DFT results

3C-carborundum, point defect Mn_Si, +1 charge state with 2 unpaired e⁻ by r2SCAN meta-GGA → on-site force constant of Mn (in any direction) 22.5 eV/Å²